Simulation summary

We ran PET-OMat-S (machine-learned potential) on BeCd3Se4 (R3m) and found that its heat of formation is -0.58 eV atom⁻¹.
We ran MACE-MPA-0 (machine-learned potential) on Ir3PtSn8 (Pm-3m) and found that its heat of formation is -0.35 eV atom⁻¹.
We ran HSE on HgZnCd2SSe3 (Cm) and found that its heat of formation is -0.67 eV atom⁻¹.
When Ni5AuSn6 (R-3) is calculated with r2SCAN+rVV10, the heat of formation is -0.22 eV atom⁻¹.
When Mg3HgS4 (Cmmm) is calculated with GGA-PBEsol, the heat of formation is -1.08 eV atom⁻¹.
We ran HSE on NaAg3ZrTe4 (P-43m) and found that its heat of formation is -0.67 eV atom⁻¹.
When AlGa3TiO8 (Cm) is calculated with SevenNet-0 (machine-learned potential), the heat of formation is -2.38 eV atom⁻¹.
We ran revTPSS on germanium selenide (GeSe) (I4/m) (remark: doubtful: it includes the strain energy of another functional's geometry) and found that its heat of formation is -0.17 eV atom⁻¹. When GeSe (Pnma) is measured, the formation enthalpy is -50.3 kJ/mol (298.15 K, fluorine combustion calorimetry).
When Y2ZrO3 (I4/mmm) is calculated with r²SCAN, the heat of formation is -2.83 eV atom⁻¹.
We ran r²SCAN on Al5P4Sb (R3m) and found that its heat of formation is -0.59 eV atom⁻¹.
When Y2ZnIn3 (Cm) is calculated with AM05 (remark: doubtful: it includes the strain energy of another functional's geometry), the heat of formation is -0.48 eV atom⁻¹.
We ran HSE on V4ReMo3 (Fmmm) and found that its heat of formation is -0.22 eV atom⁻¹.
When Zr2W2C3 (R-3m) is calculated with r2SCAN+rVV10, the heat of formation is -0.59 eV atom⁻¹.
We ran r2SCAN+SOC on V2WSi6 (C222) and found that its heat of formation is -0.39 eV atom⁻¹.
When HfZrSnN (P-6m2) is calculated with r²SCAN, the heat of formation is -1.16 eV atom⁻¹.
When Pb2HfGeN4 (Cm) is calculated with r²SCAN (remark: doubtful: two programs disagree under PBEsol), the heat of formation is -0.39 eV atom⁻¹.
We ran r2SCAN+rVV10 on Cd2OSe (Fdd2) (remark: doubtful: it includes the strain energy of another functional's geometry) and found that its heat of formation is -0.92 eV atom⁻¹.
We ran r2SCAN+rVV10+SOC on Cd4Cl3FAt4 (I-42m) and found that its heat of formation is -0.84 eV atom⁻¹.
When RbNaZn2Sb2 (P-3m1) is calculated with r2SCAN+D4 (remark: doubtful: it includes the strain energy of another functional's geometry), the heat of formation is -0.44 eV atom⁻¹.
We ran r²SCAN on Ca2Al2O5 (Fmmm) and found that its heat of formation is -3.28 eV atom⁻¹. In experiments on Ca2Al2O5 (phase not stated), the formation enthalpy is -704 kcal/mol (298 K).
We ran HSE on BaPd2Si (R-3m) and found that its heat of formation is -0.79 eV atom⁻¹.
We ran AM05 on NbTaW2Si2 (Fmm2) and found that its heat of formation is -0.42 eV atom⁻¹.
When Li2AgSn (F-43m) is calculated with GGA-PBEsol, the heat of formation is -0.40 eV atom⁻¹.
We ran GGA-PBEsol on Y2ScInN4 (P4/mmm) and found that its heat of formation is -1.35 eV atom⁻¹.
We ran HSE on TiSi2C3 (Pmm2) and found that its heat of formation is -0.18 eV atom⁻¹.
We ran OFR2 on V6PtGa (Pm-3) and found that its heat of formation is -0.35 eV atom⁻¹.
We ran r²SCAN on Ga3AlSb2PN (Pm) and found that its heat of formation is -0.26 eV atom⁻¹.
When Ti3NbSi8 (Cm) is calculated with GGA-PBEsol, the heat of formation is -0.63 eV atom⁻¹.
When Ta2HfSi2C5 (P3m1) is calculated with HSE, the heat of formation is -0.05 eV atom⁻¹.
When KLiO (F-43m) is calculated with DFT-LDA, the heat of formation is -1.30 eV atom⁻¹.
When TiPS (Immm) is calculated with GGA-PBEsol, the heat of formation is -1.20 eV atom⁻¹.
We ran HSE on NaCaMgInBr6 (R3) and found that its heat of formation is -1.65 eV atom⁻¹.